GGA-PBEsol predicts that Nb4Mn4Ru4AlGa3 (P-43m) has a mass density of 9.303 g/cm3, an average nearest-neighbor distance of 2.608 Å, a unit-cell parameter a of 6.036 Å, an avg. distance from Ga to its 8 NNs of 2.616 Å and an avg. distance from Al to its 8 NNs of 2.606 Å.
MACE-MPA-0 (machine-learned potential) gives Ag8Al3 (C2/m) a volume of 17.1 Å^3/atom.
GGA-PBEsol gives the (1 0 0) surface plane of GdIr2Si2 (I4/mmm) (slab thickness = 4.0 Å) (remark: not the ground state) a net magnetization of 1.45 μB/atom.
DD-r²SCANH predicts that ordered GaSe0.375S0.625 (P3m1) has a theoretical largest gap near EF of 2.623 eV and a theoretical occupied-unoccupied gap of 2.623 eV.
MS-B86bl predicts that the (1 0 0) surface plane of BaNi3P2 (C2/m) (slab thickness = 19.8 Å) has a theoretical band gap of 0.00 eV.
HSEsol predicts that the (1 1 0) surface plane of PdAsO4 (I4_1md) (slab thickness = 4.6 Å) (remark: doubtful: it includes the strain energy of another functional's geometry) has a surface formation energy of 0.54 J m-2.
r2SCAN meta-GGA gives the (1 0 0) surface plane of ordered Hg0.6Zn0.4Te (I-4m2) (slab thickness = 6.7 Å) a surface formation energy of 0.23 J m-2.
SCAN predicts that the (101) surface of tetragonal TlS (I4/mcm) (10.2 Å film) has an ionization potential (IP) of 5.14 eV.
PET-OMat-S (machine-learned potential) gives TiCoNiCu (P4mm) (remark: without LO-TO splitting) a top zone-centre optical mode of 275 cm^-1.
HSE06 hybrid DFT predicts that the (010) surface of AuGaS2 (Cc) (16.8 Å film) has a theoretical direct band gap of 2.582 eV.
optB88-vdW gives a Nb-on-Sc substitution in rocksalt scandium nitride (Fm-3m) (1 out of 16) a theoretical occupied-unoccupied gap of 0.000 eV.
r2SCAN meta-GGA predicts that the (1 0 1) surface plane of MnFe2F8 (I-42m) (slab thickness = 13.0 Å) (remark: not the ground state; doubtful) has a theoretical band gap of 0.24 eV.
BEEF-vdW predicts that Ca2Pd6Ga (C2/m) has a formation enthalpy of -0.65 eV atom⁻¹.
PET-OMat-S (machine-learned potential) predicts that Pt2B (Pnnm) has a bulk modulus B of 226 GPa.
GGA-PBEsol gives a P-on-As substitution (3-fold site) in MoNiAs (P-62m) (1 out of 9) a DOS within ~0.4 eV of EF of 0.705 states/eV per atom.
HISS gives the (1 0 0) surface plane of BaFeSi3 (I4mm) (slab thickness = 12.7 Å) a DOS within ~0.2 eV of EF of 0.206 states/eV per atom, a spin polarization P close to the Fermi level of -3.83 % and a largest local magnetic moment (spin contribution) of 2.788 Bohr magnetons.
DFT-LDA predicts that a Sn-on-Ge substitution (10-fold site) in LaGe5 (Immm) (1 out of 20) (remark: doubtful: it includes the strain energy of another functional's geometry) has a substitution energy of 0.06 eV.
PBEsol+DMFT gives Ir4Pt2AlCo5 (I4/mmm) a maximum PM-phase persistent d-shell moment of 0.736 Bohr magnetons, a maximum equal-time d-shell moment of 1.625 Bohr magnetons and a QP mass enhancement of 1.734.
DFT-LDA predicts that GaAl3P3Bi (R3m) (remark: doubtful: the gap is so narrow that the bands may be crossed or inverted) has a theoretical band gap of 0.10 eV.
PET-OMAD-S (machine-learned potential) predicts that Y2LuAu5 (Amm2) has a bulk modulus B of 99 GPa.
PBEsol+D3(BJ) gives ordered Al0.625In0.125Ga0.25Sb0.5As0.5 (P1) (remark: doubtful: it includes the strain energy of another functional's geometry) a formation enthalpy of 0.02 eV atom⁻¹.
optB86b-vdW predicts that a neutral Ir-on-Si antisite in Ca2Ir3Si (R-3m) (24-atom cell) has a DOS within ~0.4 eV of EF of 0.664 states/eV per atom.
r2SCAN meta-GGA predicts that a Ga-on-Al substitution in Ta4NiAl (P4/mcc) (1 out of 4) has a substitution energy of -0.37 eV.
HSE06 hybrid DFT gives Ca3Ti5SbO12 (Cm) (closely spaced dopants) (remark: doubtful: it includes the strain energy of another functional's geometry) a pair binding energy (negative = bound) of -1.313 eV.
HSE06 hybrid DFT gives Ni substituting for Pt (next to 2 Ag and 10 Pt) in Pt13Ag3 (P-6m2) (1 in 26) a DOS within ~0.4 eV of EF of 0.687 states/eV per atom, a spin polarization P close to the Fermi level of -0.90 % and a largest local magnetic moment (spin contribution) of 1.133 Bohr magnetons.
GGA-PBEsol predicts that the (11-20) surface of Ni2SnSb (P-6m2) (5.9 Å film) has an E_vac − EF of 4.52 eV.
r2SCAN meta-GGA predicts that substitutional Re (site 2 of 2) in 4H-germanium (P6_3/mmc) (1 out of 32) (remark: doubtful: two programs disagree under PBEsol) has a relative change in volume per atom of 0.107 %.
HSE06 hybrid DFT gives a Sn-on-Mg substitution (site 2 of 3) in Mg7In (P-6m2) (with 2.38% tin) a DOS within ~0.4 eV of EF of 0.368 states/eV per atom.
GGA-PBEsol gives Mg7In2 (P-31m) a volume of 22.7 Å^3/atom.
GGA-PBEsol gives Nb4RuRhAl6 (P-3m1) a bulk modulus B of 176 GPa.
rMS-RPBEl predicts that a neutral vacant La site in LaRuPd2Al4 (R-3m) (calculated in a cell of 32 atoms) has a DOS within ~0.4 eV of EF of 0.384 states/eV per atom.
HSE06 hybrid DFT predicts that the (1 0 0) surface plane of YCo2Ge2 (I4/mmm) (slab thickness = 7.8 Å) (remark: doubtful: it includes the strain energy of another functional's geometry) has a surface formation energy of 2.09 J m-2.